Simulation summary

When cleavage through a sheet of Ga on Cu sites in the (111) plane of Cu in Fm-3m (4.52 Ga per nm² or 1 per 4 primitive cells of the plane, neutral cell, cut between atomic planes 2.06 Å apart) is calculated with r2SCAN+rVV10 on r2SCAN geometries (remark: the same calculation in r2SCAN missed its lab check), the change in relaxed work of separation per Ga atom (bulk-to-surface segregation energy, negative if embrittling) is -0.58 eV and the relative change in relaxed W_sep vs. the pure crystal is -11.2 %. We ran HSE06 on r2SCAN geometries on cleavage through a sheet of Ga on Al sites in the (10-10) plane of AlN in P63mc (wurtzite structure, 1.62 Ga per nm² or 1 per 4 primitive cells of the plane, neutral cell, cut between atomic planes 1.79 Å apart, with Al and N outermost on both sides) (remark: not checked against measurements; may depend on the slab's thickness) and found that its change in relaxed work of separation per Ga atom (bulk-to-surface segregation energy, negative if embrittling) is -0.28 eV, its relative change in relaxed W_sep vs. the pure crystal is -1.5 % and its ideal work of separation to form two relaxed surfaces is 4.60 J/m². When (111) cleavage with Ga replacing Al atoms at the fracture plane in Al in Fm-3m (3.63 Ga atoms/nm² (1 per 4 primitive surface cells), charge-neutral supercell, cleaved between atomic layers 2.30 Å apart) is calculated with PBEsol on rescaled r2SCAN geometries (remark: the same calculation in r2SCAN missed its lab check), the change in relaxed work of separation per Ga atom (bulk-to-surface segregation energy, negative if embrittling) is -0.20 eV and the relative change in relaxed W_sep vs. the pure crystal is -6.0 %. We ran PBEsol on rescaled r2SCAN geometries on (111) cleavage with Ga replacing Si atoms at the fracture plane in Si in Fd-3m (1.95 Ga atoms/nm² (1 per 4 primitive surface cells), charge-neutral supercell, cleaved between atomic layers 2.36 Å apart) (remark: not checked against measurements; may depend on the slab's thickness; less certain, as the guest may lift the face's reconstruction) and found that its change in relaxed work of separation per Ga atom (bulk-to-surface segregation energy, negative if embrittling) is -0.69 eV, its relative change in relaxed W_sep vs. the pure crystal is -7.6 % and its ideal work of separation to form two relaxed surfaces is 2.62 J/m².